formula & theory & remark & bulk work of separation W$_{sep}$ for the same planes as the GB [J/m²] \\
\hline
(40$\bar{4}$3) twin boundary in TaN with the WC structure & DFT-r2SCAN & not checked against measurements & 6.43 \\